Relaxed structures from a DFT study of Ti at the coincidence interface of Cu(111) with two sheets of 2H-MoS2

They can include metastable forms and reference structures, such as a clean host or a free molecule. Learned potentials proposed many of the starting structures, and made any amorphous part.

A periodic cell (Cu107Ti), relaxed in r2SCAN+rVV10:
108
Lattice="10.6787 0 0 0 10.6787 0 0 0 10.6787" pbc="T T T"
Cu 3.563 0 0.001
Ti 7.119 0 0
Cu 10.674 -0.001 -0.001
Cu 1.779 1.779 0
Cu 5.307 1.81 0.001
Cu 8.929 1.81 0.001
Cu 0.014 3.575 0
Cu 3.544 3.574 0.001
Cu 7.119 3.554 0.001
Cu 1.779 5.339 0
Cu 5.341 5.338 0.001
Cu 0.014 7.104 -0.001
Cu 3.545 7.104 0
Cu 7.118 7.125 -0.001
Cu 1.779 8.899 0
Cu 5.308 8.868 -0.001
Cu 1.778 -0.001 1.78
Cu 5.309 -0.001 1.809
Cu 8.929 0 1.81
Cu 0.008 1.787 1.786
Cu 3.55 1.784 1.787
Cu 7.119 1.808 1.811
Cu 1.78 3.563 1.784
Cu 5.332 3.567 1.787
Cu 8.903 3.57 1.785
Cu 0.002 5.34 1.783
Cu 3.556 5.34 1.783
Cu 7.117 5.339 1.778
Cu 1.778 7.117 1.782
Cu 5.334 7.111 1.787
Cu 8.903 7.109 1.786
Cu 0.007 8.892 1.786
Cu 3.55 8.892 1.786
Cu 7.119 8.869 1.81
Cu 0.015 -0.001 3.575
Cu 3.543 -0.001 3.575
Cu 7.119 -0.001 3.555
Cu 1.778 1.783 3.563
Cu 5.333 1.785 3.569
Cu 8.903 1.786 3.567
Cu 0.001 3.563 3.562
Cu 3.555 3.563 3.562
Cu 7.119 3.575 3.574
Cu 1.779 5.34 3.562
Cu 5.336 5.338 3.562
Cu 8.902 5.34 3.563
Cu 0.002 7.116 3.563
Cu 3.557 7.115 3.563
Cu 7.118 7.104 3.575
Cu 1.78 8.894 3.563
Cu 5.333 8.893 3.568
Cu 8.903 8.893 3.568
Cu 1.779 0 5.339
Cu 5.339 0 5.341
Cu 8.898 -0.001 5.338
Cu 0.001 1.783 5.338
Cu 3.556 1.784 5.34
Cu 7.119 1.78 5.338
Cu 1.778 3.563 5.339
Cu 5.337 3.562 5.34
Cu 8.902 3.563 5.34
Cu 0.002 5.341 5.339
Cu 3.556 5.338 5.34
Cu 7.118 5.339 5.339
Cu 1.781 7.115 5.34
Cu 5.335 7.115 5.339
Cu 8.9 7.117 5.339
Cu 0.003 8.894 5.339
Cu 3.558 8.895 5.341
Cu 7.118 8.899 5.34
Cu 0.015 0 7.104
Cu 3.544 0 7.104
Cu 7.118 0.001 7.123
Cu 1.778 1.784 7.115
Cu 5.334 1.785 7.111
Cu 8.904 1.786 7.11
Cu 0.001 3.563 7.116
Cu 3.556 3.562 7.116
Cu 7.119 3.574 7.104
Cu 1.78 5.338 7.117
Cu 5.335 5.339 7.116
Cu 8.901 5.34 7.116
Cu 0.003 7.115 7.117
Cu 3.557 7.115 7.117
Cu 7.118 7.103 7.105
Cu 1.78 8.895 7.116
Cu 5.334 8.892 7.112
Cu 8.904 8.893 7.11
Cu 1.781 0 8.899
Cu 5.308 0 8.869
Cu 8.928 0 8.869
Cu 0.008 1.786 8.893
Cu 3.552 1.786 8.893
Cu 7.118 1.809 8.869
Cu 1.78 3.562 8.897
Cu 5.334 3.569 8.893
Cu 8.903 3.567 8.892
Cu 0.003 5.338 8.896
Cu 3.557 5.339 8.896
Cu 7.12 5.339 8.901
Cu 1.779 7.115 8.896
Cu 5.334 7.109 8.894
Cu 8.905 7.112 8.891
Cu 0.008 8.894 8.892
Cu 3.551 8.892 8.893
Cu 7.118 8.87 8.868
Cu 8.896 5.34 10.678
Cu 8.93 8.868 10.678

A periodic cell (Cu108Ti), relaxed in r2SCAN+rVV10:
109
Lattice="10.6787 0 0 0 10.6787 0 0 0 10.6787" pbc="T T T"
Cu 5.345 1.773 0.009
Cu 10.67 7.127 0.009
Cu 1.801 8.875 0
Cu 8.881 8.913 0.032
Cu 7.131 10.666 0.031
Cu 9.261 0.37 1.415
Cu 6.738 8.533 1.405
Cu 3.533 1.782 1.758
Cu 7.13 1.751 1.796
Cu 0.15 1.927 1.804
Cu 8.897 3.549 1.782
Cu 1.814 3.594 1.773
Cu 5.334 3.58 1.759
Cu 0.002 5.314 1.756
Cu 3.522 5.3 1.773
Cu 7.119 5.344 1.783
Cu 5.189 6.961 1.803
Cu 1.804 7.115 1.757
Cu 8.881 7.148 1.794
Cu 3.569 8.898 1.782
Cu 10.646 8.909 1.797
Cu 1.77 10.676 1.782
Cu 5.366 10.668 1.796
Ti 8.012 9.769 2.688
Cu 8.885 1.748 3.55
Cu 5.182 1.933 3.541
Cu 0.157 6.957 3.537
Cu 7.131 7.149 3.547
Cu 5.368 8.913 3.547
Cu 10.648 10.661 3.549
Cu 1.8 1.782 3.584
Cu 7.118 3.548 3.562
Cu 0.001 3.582 3.585
Cu 3.52 3.596 3.572
Cu 1.818 5.298 3.571
Cu 5.335 5.314 3.586
Cu 8.897 5.348 3.561
Cu 3.537 7.115 3.584
Cu 1.77 8.896 3.562
Cu 3.565 10.677 3.562
Cu 6.745 0.378 3.93
Cu 9.284 8.515 3.944
Cu 1.802 0.023 5.346
Cu 10.669 1.772 5.335
Cu 8.92 3.583 5.344
Cu 7.092 5.314 5.344
Cu 5.346 7.127 5.335
Cu 3.534 8.875 5.345
Cu 7.134 8.911 5.31
Cu 8.885 10.662 5.313
Cu 3.54 1.803 5.367
Cu 1.776 3.556 5.358
Cu 5.314 3.576 5.367
Cu 0.022 5.319 5.367
Cu 3.561 5.34 5.356
Cu 1.797 7.093 5.366
Cu 7.141 1.931 5.498
Cu 8.871 6.96 5.5
Cu 0.158 8.923 5.501
Cu 5.186 10.655 5.493
Cu 0.002 0.023 7.147
Cu 1.776 1.793 7.121
Cu 5.314 1.803 7.14
Cu 8.921 1.782 7.145
Cu 0.013 3.556 7.12
Cu 3.548 3.568 7.13
Cu 1.787 5.331 7.131
Cu 5.324 5.34 7.12
Cu 0.021 7.093 7.14
Cu 3.561 7.103 7.12
Cu 7.093 7.114 7.146
Cu 5.336 8.875 7.145
Cu 8.897 8.896 7.113
Cu 7.118 10.677 7.113
Cu 3.521 0.008 7.159
Cu 7.109 3.596 7.16
Cu 8.905 5.299 7.162
Cu 1.817 8.887 7.162
Cu 1.813 0.007 8.867
Cu 5.336 0.022 8.877
Cu 0.023 1.803 8.884
Cu 3.558 1.793 8.903
Cu 7.094 1.781 8.877
Cu 1.787 3.568 8.892
Cu 5.322 3.556 8.903
Cu 8.907 3.595 8.866
Cu 0.012 5.34 8.904
Cu 3.549 5.329 8.893
Cu 7.108 5.3 8.866
Cu 1.776 7.102 8.904
Cu 5.314 7.094 8.884
Cu 8.918 7.115 8.879
Cu -0.001 8.875 8.878
Cu 3.52 8.889 8.864
Cu 7.118 8.898 8.911
Cu 8.897 10.677 8.908
Cu 8.875 1.928 10.528
Cu 7.137 6.964 10.532
Cu 5.183 8.921 10.523
Cu 0.145 10.656 10.531
Cu 3.535 0.023 10.677
Cu 1.795 1.802 10.657
Cu 0.021 3.575 10.657
Cu 3.559 3.556 10.666
Cu 7.095 3.579 10.677
Cu 1.776 5.339 10.666
Cu 5.313 5.317 10.657
Cu 8.92 5.315 10.677
Cu 3.541 7.094 10.656

A periodic cell (Cu113Mo24S48Ti), relaxed in r2SCAN+rVV10 with the first 31 atoms held:
186
Lattice="-10.0695 4.3602 0 1.2587 -10.9005 0 0 0 24.2559" pbc="T T T"
Cu -2.632 -4.004 0.628
Cu -3.869 -6.248 0.667
Cu -1.297 -6.196 0.668
Cu -5.198 -4.065 0.668
Cu -0.071 -3.953 0.667
Cu -3.957 -1.812 0.667
Cu -1.402 -1.752 0.668
Cu 1.121 -10.512 0.813
Cu -2.593 -8.385 0.753
Cu -0.075 -8.361 0.813
Cu -6.429 -6.229 0.761
Cu -7.684 -4.04 0.813
Cu -8.876 -1.82 0.761
Cu -6.446 -1.847 0.753
Cu -7.65 0.378 0.776
Cu -5.177 0.36 0.776
Cu -2.661 0.397 0.761
Cu -6.398 2.511 0.776
Cu -8.927 2.58 0.753
S -2.632 -4.004 22.599
S -2.005 -9.454 22.706
S -7.037 -7.277 22.706
S -3.888 -6.867 22.655
S -0.783 -6.52 22.654
S -8.926 -4.731 22.714
S -5.735 -4.347 22.654
S -7.665 -1.823 22.706
S -4.483 -1.485 22.655
S -1.378 -1.145 22.654
S -9.595 0.699 22.655
S -6.408 1.083 22.722
Cu -2.61 -6.901 2.737
Cu -3.884 -4.741 2.693
Cu -1.37 -4.721 2.693
Cu -5.151 -2.577 2.738
Cu -2.644 -2.554 2.693
Cu -0.136 -2.538 2.737
Cu -1.365 -9.086 2.811
Cu -7.677 -6.906 2.811
Cu -5.136 -6.91 2.768
Cu -0.105 -6.897 2.785
Cu -6.4 -4.748 2.786
Cu -7.667 -2.562 2.812
Cu -8.934 -0.361 2.768
Cu -6.412 -0.385 2.792
Cu -3.897 -0.384 2.768
Cu -1.392 -0.37 2.785
Cu -7.677 1.819 2.791
Cu -5.137 1.813 2.791
Cu -8.926 -4.731 2.852
Cu -3.886 -7.631 4.819
Cu -1.38 -7.631 4.827
Cu -5.133 -5.456 4.813
Cu -2.631 -5.451 4.79
Cu -0.131 -5.45 4.813
Cu -6.398 -3.284 4.827
Cu -3.884 -3.29 4.79
Cu -1.385 -3.286 4.789
Cu -7.673 -1.099 4.83
Cu -5.145 -1.114 4.819
Cu -2.637 -1.122 4.813
Cu -0.123 -1.112 4.826
Cu -8.939 1.078 4.818
Cu -6.41 1.078 4.824
Cu -3.893 1.072 4.83
Cu -7.663 3.261 4.83
Cu -0.122 -9.832 4.851
Cu -7.658 -5.462 4.851
Cu -8.932 -3.273 4.851
Cu 1.139 -10.563 6.877
Cu -2.644 -8.365 6.877
Cu -0.124 -8.366 6.878
Cu -6.398 -6.194 6.874
Cu -3.881 -6.18 6.882
Cu -1.382 -6.178 6.886
Cu -7.66 -4.009 6.879
Cu -5.138 -4.014 6.886
Cu -2.635 -4.012 6.9
Cu -0.135 -4.007 6.882
Cu -3.89 -1.851 6.882
Cu -8.934 -1.82 6.874
Cu -6.4 -1.829 6.878
Cu -1.386 -1.845 6.884
Cu -7.669 0.349 6.875
Cu -5.155 0.348 6.875
Cu -2.643 0.336 6.873
Cu -8.931 2.516 6.876
Cu -6.41 2.526 6.875
Cu -1.389 -9.101 8.895
Cu -7.666 -6.934 8.894
Cu -5.128 -6.93 8.907
Cu -2.616 -6.917 8.946
Cu -0.113 -6.9 8.926
Cu -6.395 -4.759 8.927
Cu -8.93 -4.743 8.894
Cu -7.663 -2.553 8.896
Cu -5.158 -2.583 8.947
Cu -0.134 -2.549 8.945
Cu -8.936 -0.358 8.907
Cu -6.411 -0.356 8.947
Cu -3.913 -0.401 8.907
Cu -1.4 -0.389 8.925
Cu -7.649 1.783 8.945
Cu -5.177 1.786 8.947
Cu -3.882 -4.755 8.993
Cu -1.373 -4.725 8.993
Cu -2.653 -2.566 8.994
Cu -0.116 -9.817 10.902
Cu -3.855 -7.655 10.94
Cu -7.685 -5.475 10.902
Cu -8.92 -3.299 10.903
Cu -7.692 -1.104 10.896
Cu -5.179 -1.144 10.94
Cu -3.891 1.049 10.895
Cu -8.945 1.107 10.939
Cu -7.656 3.264 10.893
Cu -1.323 -7.677 10.96
Cu -5.165 -5.523 11.006
Cu -2.586 -5.491 11.048
Cu -0.068 -5.453 11.006
Cu -6.464 -3.326 10.961
Cu -3.937 -3.323 11.049
Cu -1.385 -3.237 11.048
Cu -2.677 -1.074 11.006
Cu -0.125 -1.05 10.958
Ti -6.411 1.07 11.603
S -3.653 -8.702 13.152
S -0.556 -8.367 13.243
S -8.712 -6.577 13.243
S -7.443 -3.635 13.243
S -6.184 -0.787 13.153
S -8.134 1.809 13.151
S -5.544 -6.142 13.272
S -2.44 -5.795 13.327
S -4.273 -3.289 13.328
S -1.187 -2.955 13.327
S -9.403 -1.11 13.271
S -3.021 -0.427 13.272
Mo -7.013 -7.265 14.827
Mo -8.927 -4.739 14.823
Mo -7.696 -1.82 14.827
Mo -6.41 1.074 14.774
Mo -3.26 1.407 14.827
Mo -3.913 -6.906 14.862
Mo -0.757 -6.562 14.866
Mo -5.78 -4.362 14.867
Mo -2.633 -4.013 14.921
Mo -4.498 -1.457 14.862
Mo -1.363 -1.113 14.866
Mo -9.557 0.686 14.861
S -0.536 -8.398 16.391
S -8.695 -6.544 16.39
S -5.581 -6.187 16.418
S -2.429 -5.856 16.448
S -7.479 -3.636 16.391
S -4.332 -3.267 16.448
S -1.138 -2.914 16.447
S -9.346 -1.118 16.418
S -6.216 -0.715 16.355
S -3.042 -0.372 16.418
S -8.056 1.801 16.355
S -4.957 2.137 16.355
S -2.007 -9.442 19.55
S -3.912 -6.93 19.52
S -0.731 -6.567 19.522
S -5.801 -4.372 19.522
S -2.632 -4.005 19.473
S -7.652 -1.829 19.55
S -4.526 -1.434 19.519
S -1.365 -1.078 19.522
S -9.529 0.709 19.519
S -7.048 -7.286 19.55
S -8.926 -4.732 19.563
S -6.408 1.082 19.557
Mo -2.429 -5.818 21.042
Mo -4.303 -3.274 21.042
Mo -1.163 -2.923 21.042
Mo -3.686 -8.724 21.109
Mo -0.539 -8.363 21.113
Mo -8.716 -6.554 21.114
Mo -5.573 -6.183 21.086
Mo -7.453 -3.639 21.114
Mo -9.345 -1.103 21.086
Mo -6.191 -0.732 21.108
Mo -3.047 -0.369 21.086
Mo -8.088 1.801 21.109

A periodic cell (Cu113Mo24S48Ti), relaxed in r2SCAN+rVV10 with the first 31 atoms held:
186
Lattice="-10.0695 4.3602 0 1.2587 -10.9005 0 0 0 24.2559" pbc="T T T"
Cu -2.632 -4.004 0.628
Cu -3.869 -6.248 0.667
Cu -1.297 -6.196 0.668
Cu -5.198 -4.065 0.668
Cu -0.071 -3.953 0.667
Cu -3.957 -1.812 0.667
Cu -1.402 -1.752 0.668
Cu 1.121 -10.512 0.813
Cu -2.593 -8.385 0.753
Cu -0.075 -8.361 0.813
Cu -6.429 -6.229 0.761
Cu -7.684 -4.04 0.813
Cu -8.876 -1.82 0.761
Cu -6.446 -1.847 0.753
Cu -7.65 0.378 0.776
Cu -5.177 0.36 0.776
Cu -2.661 0.397 0.761
Cu -6.398 2.511 0.776
Cu -8.927 2.58 0.753
S -2.632 -4.004 22.599
S -2.005 -9.454 22.706
S -7.037 -7.277 22.706
S -3.888 -6.867 22.655
S -0.783 -6.52 22.654
S -8.926 -4.731 22.714
S -5.735 -4.347 22.654
S -7.665 -1.823 22.706
S -4.483 -1.485 22.655
S -1.378 -1.145 22.654
S -9.595 0.699 22.655
S -6.408 1.083 22.722
Cu -2.608 -6.901 2.735
Cu -3.884 -4.743 2.692
Cu -1.369 -4.722 2.693
Cu -5.154 -2.582 2.735
Cu -2.647 -2.554 2.694
Cu -0.135 -2.534 2.729
Cu -1.365 -9.086 2.812
Cu -7.68 -6.905 2.812
Cu -5.135 -6.911 2.764
Cu -0.105 -6.899 2.789
Cu -6.402 -4.753 2.785
Cu -7.673 -2.563 2.804
Cu -8.938 -0.362 2.766
Cu -6.412 -0.389 2.787
Cu -3.897 -0.388 2.767
Cu -1.395 -0.37 2.787
Cu -7.679 1.819 2.786
Cu -5.136 1.805 2.779
Cu -8.927 -4.732 2.854
Cu -3.879 -7.646 4.795
Cu -1.378 -7.63 4.833
Cu -5.133 -5.463 4.811
Cu -2.629 -5.452 4.787
Cu -0.133 -5.451 4.819
Cu -6.411 -3.289 4.812
Cu -3.885 -3.296 4.787
Cu -1.378 -3.281 4.775
Cu -7.677 -1.106 4.819
Cu -5.146 -1.129 4.811
Cu -2.64 -1.126 4.821
Cu -0.127 -1.11 4.828
Cu -8.945 1.079 4.807
Cu -6.41 1.074 4.807
Cu -3.89 1.064 4.822
Cu -7.663 3.262 4.822
Cu -0.123 -9.833 4.856
Cu -7.658 -5.466 4.858
Cu -8.935 -3.276 4.856
Cu -7.677 0.343 6.839
Cu -5.147 0.327 6.843
Cu -6.405 2.52 6.844
Cu 1.138 -10.562 6.889
Cu -2.629 -8.375 6.864
Cu -0.125 -8.366 6.89
Cu -6.39 -6.197 6.889
Cu -3.88 -6.209 6.865
Cu -1.39 -6.175 6.905
Cu -7.669 -4.017 6.886
Cu -5.154 -4.011 6.87
Cu -2.617 -4.007 6.879
Cu -0.126 -4.005 6.886
Cu -3.893 -1.865 6.899
Cu -8.941 -1.824 6.88
Cu -6.413 -1.844 6.86
Cu -1.381 -1.845 6.892
Cu -2.644 0.327 6.884
Cu -8.936 2.525 6.86
Cu -1.386 -9.13 8.912
Cu -5.143 -6.973 8.935
Cu -7.678 -6.937 8.91
Cu -0.115 -6.913 8.947
Cu -6.435 -4.769 8.945
Cu -8.948 -4.737 8.912
Cu -7.67 -2.558 8.908
Cu -8.918 -0.376 8.919
Cu -6.413 -0.371 8.864
Cu -3.912 -0.4 8.929
Cu -1.378 -0.388 8.942
Cu -7.696 1.783 8.864
Cu -5.155 1.786 8.869
Cu -2.595 -6.959 8.974
Ti -3.883 -4.752 9.026
Cu -1.336 -4.731 9.015
Cu -0.124 -2.559 8.963
Cu -5.187 -2.55 8.974
Cu -2.639 -2.532 9.012
Cu -6.415 1.061 10.849
Cu -0.127 -9.824 10.926
Cu -7.689 -5.507 10.928
Cu -8.909 -3.305 10.926
Cu -7.672 -1.099 10.898
Cu -3.915 1.062 10.908
Cu -7.667 3.214 10.907
Cu -3.865 -7.717 10.979
Cu -1.318 -7.681 10.994
Cu -0.047 -5.448 11.033
Cu -6.458 -3.337 10.989
Cu -5.232 -1.102 10.985
Cu -2.701 -1.068 11.033
Cu -0.135 -1.068 10.986
Cu -8.898 1.12 10.969
Cu -5.169 -5.564 11.099
Cu -2.603 -5.512 11.13
Cu -3.955 -3.314 11.135
Cu -1.382 -3.252 11.068
S -3.669 -8.672 13.272
S -0.544 -8.326 13.273
S -8.704 -6.553 13.266
S -5.538 -6.126 13.328
S -7.414 -3.61 13.268
S -1.175 -2.926 13.348
S -9.377 -1.08 13.308
S -6.154 -0.732 13.279
S -3.022 -0.392 13.309
S -8.099 1.817 13.27
S -2.414 -5.776 13.381
S -4.263 -3.251 13.389
Mo -6.394 1.104 14.845
Mo -1.989 -9.438 14.863
Mo -7.028 -7.253 14.867
Mo -3.879 -6.89 14.907
Mo -0.732 -6.536 14.914
Mo -8.911 -4.71 14.852
Mo -5.77 -4.332 14.912
Mo -7.658 -1.805 14.863
Mo -4.499 -1.433 14.916
Mo -1.351 -1.085 14.9
Mo -9.548 0.735 14.896
Mo -2.613 -3.982 14.962
S -3.671 -8.73 16.425
S -0.514 -8.373 16.429
S -8.69 -6.511 16.425
S -5.573 -6.168 16.45
S -7.471 -3.612 16.43
S -9.319 -1.083 16.448
S -6.205 -0.698 16.427
S -8.058 1.833 16.421
S -2.408 -5.826 16.49
S -4.314 -3.242 16.494
S -1.124 -2.881 16.484
S -3.026 -0.333 16.451
S -3.911 -6.93 19.522
S -0.73 -6.566 19.522
S -5.801 -4.371 19.525
S -2.631 -4.004 19.476
S -4.525 -1.434 19.52
S -1.365 -1.077 19.523
S -9.529 0.709 19.52
S -2.006 -9.441 19.552
S -7.047 -7.285 19.552
S -8.925 -4.732 19.565
S -7.652 -1.829 19.551
S -6.408 1.082 19.558
Mo -2.428 -5.818 21.044
Mo -4.303 -3.272 21.043
Mo -1.162 -2.922 21.044
Mo -3.687 -8.725 21.11
Mo -0.538 -8.362 21.114
Mo -8.716 -6.554 21.114
Mo -5.573 -6.183 21.088
Mo -7.453 -3.638 21.115
Mo -9.345 -1.103 21.086
Mo -6.19 -0.732 21.107
Mo -3.048 -0.37 21.086
Mo -8.088 1.801 21.108

A periodic cell (Cu113Mo24S48Ti), relaxed in r2SCAN+rVV10 with the first 31 atoms held:
186
Lattice="-10.0695 4.3602 0 1.2587 -10.9005 0 0 0 24.2559" pbc="T T T"
Cu -2.632 -4.004 0.628
Cu -3.869 -6.248 0.667
Cu -1.297 -6.196 0.668
Cu -5.198 -4.065 0.668
Cu -0.071 -3.953 0.667
Cu -3.957 -1.812 0.667
Cu -1.402 -1.752 0.668
Cu 1.121 -10.512 0.813
Cu -2.593 -8.385 0.753
Cu -0.075 -8.361 0.813
Cu -6.429 -6.229 0.761
Cu -7.684 -4.04 0.813
Cu -8.876 -1.82 0.761
Cu -6.446 -1.847 0.753
Cu -7.65 0.378 0.776
Cu -5.177 0.36 0.776
Cu -2.661 0.397 0.761
Cu -6.398 2.511 0.776
Cu -8.927 2.58 0.753
S -2.632 -4.004 22.599
S -2.005 -9.454 22.706
S -7.037 -7.277 22.706
S -3.888 -6.867 22.655
S -0.783 -6.52 22.654
S -8.926 -4.731 22.714
S -5.735 -4.347 22.654
S -7.665 -1.823 22.706
S -4.483 -1.485 22.655
S -1.378 -1.145 22.654
S -9.595 0.699 22.655
S -6.408 1.083 22.722
Cu -2.638 -6.884 2.731
Cu -3.915 -4.725 2.693
Cu -1.399 -4.706 2.688
Cu -5.183 -2.561 2.74
Cu -2.676 -2.539 2.692
Cu -0.165 -2.522 2.732
Cu -1.394 -9.072 2.809
Cu -7.706 -6.891 2.812
Cu -5.164 -6.891 2.768
Cu -0.134 -6.883 2.782
Cu -6.432 -4.733 2.789
Cu -7.697 -2.548 2.812
Cu -6.44 -0.368 2.792
Cu -3.927 -0.371 2.769
Cu -1.422 -0.356 2.786
Cu -8.963 -0.345 2.761
Cu -7.703 1.836 2.789
Cu -5.163 1.83 2.791
Cu -8.956 -4.718 2.852
Cu -3.939 -7.598 4.812
Cu -1.437 -7.603 4.818
Cu -5.198 -5.422 4.819
Cu -2.693 -5.419 4.778
Cu -0.186 -5.418 4.799
Cu -6.459 -3.253 4.832
Cu -3.946 -3.257 4.792
Cu -1.446 -3.253 4.777
Cu -8.992 -3.246 4.848
Cu -7.731 -1.067 4.824
Cu -5.206 -1.087 4.823
Cu -2.699 -1.092 4.815
Cu -0.182 -1.084 4.827
Cu -8.993 1.113 4.808
Cu -6.461 1.111 4.823
Cu -3.948 1.096 4.828
Cu -7.718 3.295 4.828
Cu -0.18 -9.807 4.85
Cu -7.72 -5.435 4.857
Cu 1.052 -10.526 6.888
Cu -2.726 -8.325 6.859
Cu -0.215 -8.332 6.87
Cu -6.492 -6.15 6.891
Cu -3.983 -6.131 6.874
Cu -1.473 -6.132 6.856
Cu -7.752 -3.968 6.881
Cu -5.227 -3.958 6.892
Cu -2.724 -3.959 6.879
Cu -0.213 -3.958 6.853
Cu -9.017 -1.778 6.863
Cu -6.491 -1.789 6.884
Cu -3.981 -1.797 6.905
Cu -1.477 -1.795 6.879
Cu -7.748 0.402 6.864
Cu -5.234 0.38 6.877
Cu -2.733 0.376 6.886
Cu -9.012 2.573 6.872
Cu -6.492 2.583 6.868
Cu -1.518 -9.052 8.907
Cu 1.019 -9.053 8.89
Cu -2.757 -6.859 8.898
Cu -0.239 -6.854 8.885
Cu -6.502 -4.689 8.916
Cu -1.48 -4.665 8.937
Cu -7.775 -2.512 8.912
Cu -0.239 -2.484 8.905
Cu -9.039 -0.305 8.88
Cu -6.531 -0.329 8.922
Cu -1.516 -0.319 8.935
Cu -5.281 1.849 8.891
Cu -7.784 1.891 8.927
Cu -7.767 -6.878 8.958
Cu -5.285 -6.872 8.956
Cu -3.982 -4.678 8.959
Cu -5.262 -2.512 8.992
Cu -2.749 -2.492 8.995
Cu -4.033 -0.331 8.978
Cu -0.277 -9.71 10.935
Cu -4.028 -7.605 10.907
Cu -1.499 -7.587 10.893
Cu -7.815 -5.363 10.892
Cu -0.22 -5.406 10.927
Cu -9.081 -3.215 10.885
Cu -7.846 -1.051 10.918
Cu -0.307 -1.007 10.933
Cu -6.586 1.144 10.912
Cu -9.08 1.155 10.889
Cu -5.249 -5.398 10.951
Cu -2.705 -5.437 10.99
Cu -6.577 -3.254 10.995
Cu -4.005 -3.23 11.049
Cu -1.475 -3.204 11.015
Cu -5.36 -1.049 11.031
Cu -2.816 -0.984 11.039
Cu -4.088 1.172 10.976
Ti -7.875 3.368 11.589
S -7.796 1.561 13.146
S -9.712 4.161 13.121
S -0.265 -8.563 13.224
S -5.249 -6.327 13.175
S -7.154 -3.782 13.247
S -9.093 -1.271 13.226
S -2.184 -5.981 13.266
S -4.042 -3.433 13.328
S -0.95 -3.108 13.281
S -5.882 -0.927 13.297
S -2.787 -0.593 13.311
S -4.638 1.957 13.252
Mo -3.62 -7.119 14.834
Mo -0.483 -6.732 14.821
Mo -8.63 -4.901 14.804
Mo -7.405 -1.995 14.838
Mo -9.318 0.545 14.824
Mo -6.114 0.906 14.841
Mo -2.981 1.256 14.848
Mo -8.018 3.439 14.767
Mo -5.532 -4.534 14.856
Mo -2.377 -4.187 14.88
Mo -4.25 -1.643 14.905
Mo -1.097 -1.302 14.852
S -7.828 1.648 16.345
S -9.669 4.176 16.338
S -0.244 -8.544 16.374
S -5.324 -6.388 16.358
S -2.158 -6.027 16.401
S -7.213 -3.811 16.396
S -4.062 -3.473 16.446
S -0.89 -3.097 16.42
S -9.096 -1.273 16.379
S -5.959 -0.902 16.422
S -2.759 -0.541 16.429
S -4.663 1.987 16.406
S -3.904 -6.933 19.52
S -0.722 -6.571 19.523
S -5.793 -4.376 19.523
S -2.622 -4.01 19.475
S -4.516 -1.439 19.52
S -1.355 -1.082 19.524
S -9.521 0.705 19.521
S -1.997 -9.446 19.552
S -7.04 -7.29 19.552
S -8.918 -4.737 19.565
S -7.646 -1.833 19.551
S -6.401 1.078 19.556
Mo -2.424 -5.82 21.043
Mo -4.298 -3.277 21.042
Mo -1.158 -2.926 21.043
Mo -3.682 -8.727 21.108
Mo -0.533 -8.365 21.115
Mo -8.71 -6.556 21.115
Mo -5.568 -6.185 21.087
Mo -7.448 -3.641 21.114
Mo -9.34 -1.106 21.088
Mo -6.186 -0.735 21.107
Mo -3.042 -0.372 21.087
Mo -8.082 1.798 21.109
